First-principles data

| compound | symmetry | system | functional | remark | result |
|---|---|---|---|---|---|
| wurtzite-structure AlN with 16.7% of its cation sites occupied by Y | - | (0001) film, εxx = εyy = -3%, single SQS cell (Al40Y8N48) | r²SCAN+rVV10 | this method missed its lab check | ion-clamped dielectric constant perpendicular to c 4.70; out-of-plane optical dielectric constant (parallel to c) 4.89 |
| monoclinic ZrO2 | - | Ru-on-Zr substitution (RuZr), M_tot = 1 μ_B at q = -3, M_tot = 0 μ_B at q = -4, metastable state at q = -3 | HISS | one charge is never the lowest (negative U); a lower electronic state was found; such values missed their lab check | Franck–Condon relaxation energy in charge state -3 after a vertical transition from charge state -4 1.88 eV; Franck–Condon relaxation energy in charge state -4 after a vertical transition from charge state -3 1.83 eV |
| amorphous InGaZnO_x (In/Ga/Zn molar ratio 2/1/3) | - | In atom (bonded to 6 O; 3.00 Å from the defect) at an O vacancy holding two H (charge +2; as one H on metal and a hydroxyl; the missing O was bonded to 1 In and 2 Zn; nearest metals Zn at 1.9 Å, In at 2.2 Å, Zn at 2.4 Å, In at 3.1 Å and Zn at 3.6 Å) | HSE06 on r²SCAN geometries | such values missed their lab check, which had only other elements; a learned potential made the glass | nuclear quadrupole interaction constant C_Q(¹¹⁵In) -107 MHz |
| aqueous conversion of [RuO2F3(H2O)]⁻ (distorted octahedral, triplet) to [RuO2F3]⁻ (trigonal bipyramidal, triplet) | - | atom balance closed with H2O(liq) | ωB97M-V/SMD//B3LYP-D4 with no outer waters | not checked against measurements | standard Gibbs free energy change at 25 °C -11.1 kJ mol⁻¹ |
| reactant adduct in the vapor-phase ligand-exchange step AlF3 + SiH2Cl2 → AlHF2 + SiHCl2F | - | calculated as a singlet | ωB97X-D3(BJ) | - | Al-F internuclear distance for the bond broken in going from reactants to products 1.67 Å; Mayer bond order of the Al–F bond broken in the reaction 0.97; Si-H internuclear distance for the bond broken in going from reactants to products 1.46 Å; Mayer bond order of the Si–H bond broken in the reaction 0.95; r(Al–H) for the bond made in the reaction 3.54 Å; bond order (Mayer) of the Al–H bond formed on going from reactants to products 0.00 |
| Al3Ti | I4/mmm | free-standing 1.14 nm thick (112) film, D022 structure, 5 atomic layers, 300 K, current along [11-1] | DFT-r2SCAN | not checked against measurements; magnetic here, unlike the bulk, perhaps spuriously; functionals differ widely on its moments | ballistic conductance divided by width (Gb/W) 6.27 G₀/nm; Sharvin conductance per unit area 0.425 ×10¹⁵ S/m²; ballistic conductance per unit area relative to bulk 0.825; (σ/τ)/(σ/τ)_bulk at equal constant τ 0.530; relative contribution of the majority spin channel to the total ballistic conductance 54 % |
| CaF2 | Fm-3m | Ta on Ca's site | DFT-HSE06 | this charge state isn't settled | shortest Ta–F bond length, q = +3 1.99 Å; magnitude of the Ta displacement from its lattice site for defect charge +3 0.03 Å; shortest Ta–F bond length, q = +2 2.07 Å; magnitude of the Ta displacement from its lattice site for defect charge +2 0.01 Å; shortest Ta–F bond length, q = +1 2.20 Å; magnitude of the Ta displacement from its lattice site for defect charge +1 0.00 Å |
| Ta2O5 (amorphous) | - | one He atom | r²SCAN+rVV10 | not checked against measurements; a learned potential made the glass; in some cells the barrier is only a lower bound for its path | median Ea for permeation (highest transition state on the easiest route through the glass vs. the free gas, n = 5 cells) 0.81 eV; median ZPE-corrected permeation barrier over 5 cells, from the free gas to the highest point of the easiest path through the amorphous network 0.87 eV; diffusion energy barrier ΔE_diff (top of the easiest pathway through the glass, with the lowest-energy site as zero), median value for 5 cells 0.83 eV; ZPE-corrected diffusion barrier (highest point on the lowest-barrier path through the glass, relative to the most stable site, median of 5 cells) 0.86 eV |
| pre-reaction complex of the gas-phase oxidative addition Ni(CO)3 + H2O → NiH(OH)(CO)3 | - | calculated as a singlet | ωB97X-D3(BJ) | - | O-H internuclear distance for the bond broken in going from reactants to products 0.97 Å; Mayer bond order of the O–H bond broken in the reaction 0.98; r(Ni–O) for the bond made in the reaction 2.27 Å; bond order (Mayer) of the Ni–O bond formed on going from reactants to products 0.17; r(Ni–H) for the bond made in the reaction 2.73 Å; bond order (Mayer) of the Ni–H bond formed on going from reactants to products 0.00 |
| Mg at the Σ17 (410)[001] symmetric tilt grain boundary in fcc Cu | - | most stable site, one solute atom per 0.79 nm² | DFT-r2SCAN | - | closest Mg-Cu separation at the solute atom 2.68 Å; Q_Bader(Mg solute) 1.60 e; V_Voronoi of the Mg solute 15.4 Å3 |
| gas-phase DEA channel Co(CO)2(NO)(N2) + e⁻ → Co(CO)2(N2)⁻ + NO | - | - | r²SCAN-D4//ωB97X-D3(BJ) | not checked against measurements; the double hybrid and the other functionals disagree | Eth (thermochemical, 0 K) 0.42 eV |
| BuPO3H2 adsorbed on hydroxylated α-Al2O3(0001), with 15.3 bridging OH per nm² | - | molecular adsorbate, areal density 0.73 nm⁻² | r²SCAN+rVV10 | - | d_min(H···O) of O-H···O hydrogen bonds, adsorbate H to acceptor 1.54 Å; largest Δd(O-H) on adsorption 0.064 Å; largest Δd(P-O) on adsorption -0.030 Å |